Within SevenNet-0 (machine-learned potential), tetragonal Lu4S2SiSn (I-4m2, #119) is found to have a G_VRH of 24.42 GPa, an E_VRH of 66.79 GPa, an elastic stiffness constant C11 of 184.0 GPa, an elastic stiffness constant C12 of 32.10 GPa, an elastic stiffness constant C13 of 38.22 GPa and an elastic stiffness constant C33 of 172.3 GPa.
trigonal AgF6RbSi (P312, #149) was studied in DFT-PBEsol, where its G_VRH equals 8.36 GPa, its E_VRH equals 22.72 GPa, its elastic stiffness constant C11 equals 55.68 GPa, its elastic stiffness constant C12 equals 43.76 GPa and its elastic stiffness constant C13 equals 14.98 GPa.
Within DFT (LDA), hexagonal AsBiLi6 (P-6m2, #187) is found to have a G_VRH of 26.19 GPa, an E_VRH of 62.09 GPa, an elastic stiffness constant C11 of 79.84 GPa, an elastic stiffness constant C12 of 21.09 GPa and an elastic stiffness constant C13 of 2.15 GPa.
VTaS4 (P-1) was studied in DFT-PBEsol, where its G_VRH equals 61.89 GPa, its E_VRH equals 149.2 GPa, its maximum phonon frequency at Γ (simulation cell) equals 446.8 cm-1, its E − E(P2/c ordering) equals 2.879 meV/atom, its Poisson's ratio (Voigt–Reuss–Hill average) equals 0.205 and its longitudinal sound velocity v_l (polycrystalline) equals 5.404 km/s.
Within EAM (force field), trigonal Al3CuNi2 (P3m1, #156) (remark: doubtful: it relaxed to a cell whose proportions differ from the given one's by over 8%) is found to have a G_VRH of 29.25 GPa, an E_VRH of 77.75 GPa, an elastic stiffness constant C11 of 116.5 GPa, an elastic stiffness constant C12 of 53.23 GPa, an elastic stiffness constant C13 of 50.35 GPa and an elastic stiffness constant C33 of 142.8 GPa.
tetragonal Pb2STe (P4/mmm, #123) was studied in SevenNet-l3i5 (machine-learned potential), where its G_VRH equals 19.77 GPa, its E_VRH equals 50.94 GPa, its elastic stiffness constant C11 equals 67.57 GPa, its elastic stiffness constant C12 equals 42.19 GPa, its elastic stiffness constant C13 equals 11.18 GPa and its elastic stiffness constant C33 equals 97.14 GPa.
Within MACE-MPA-0 (machine-learned potential), tetragonal AgAlTe4Ti (I-4, #82) is found to have a G_VRH of 7.04 GPa, an E_VRH of 18.40 GPa, an elastic stiffness constant C11 of 18.67 GPa, an elastic stiffness constant C12 of 10.07 GPa, an elastic stiffness constant C13 of 16.94 GPa and an elastic stiffness constant C33 of 35.30 GPa.
tetragonal Cr8Ir (I4/mmm, #139) was studied in PET-OMat-S (machine-learned potential), where its G_VRH equals 99.85 GPa, its E_VRH equals 260.2 GPa, its elastic stiffness constant C11 equals 364.6 GPa, its elastic stiffness constant C12 equals 159.4 GPa, its elastic stiffness constant C13 equals 133.0 GPa and its elastic stiffness constant C33 equals 399.4 GPa.
tetragonal AgSe4SiTl (I-4, #82) was studied in PET-OMAD-S (machine-learned potential), where its G_VRH equals 18.10 GPa, its E_VRH equals 45.55 GPa, its elastic stiffness constant C11 equals 48.77 GPa, its elastic stiffness constant C12 equals 28.38 GPa, its elastic stiffness constant C13 equals 22.25 GPa and its elastic stiffness constant C33 equals 41.62 GPa.
Within CHGNet 0.3.0 (machine-learned potential), Gd2Ti2O7 (C2/m) is found to have a G_VRH of 26.78 GPa, an E_VRH of 74.02 GPa, a Poisson's ratio (Voigt–Reuss–Hill average) of 0.382, a longitudinal sound velocity v_l (polycrystalline) of 5.260 km/s, a S-wave velocity of the polycrystalline material of 2.300 km/s and an elastic Debye temperature θ_D of 309.7 K.
trigonal Al2Bi3Ga (P3m1, #156) (with the lattice vectors of GaAl2Sb3) was studied in DFT-PBEsol, where its G_VRH equals 21.29 GPa, its E_VRH equals 57.50 GPa, its elastic stiffness constant C11 equals 96.74 GPa, its elastic stiffness constant C12 equals 49.17 GPa, its elastic stiffness constant C13 equals 45.81 GPa and its elastic stiffness constant C33 equals 101.0 GPa.
Within r2SCAN+D3(BJ), rhombohedral titanium nitride bromide (TiNBr) (R-3m, #166) is found to have a G_VRH of 25.99 GPa, an E_VRH of 67.69 GPa, an elastic stiffness constant C11 of 176.4 GPa, an elastic stiffness constant C12 of 73.57 GPa and an elastic stiffness constant C13 of 17.35 GPa.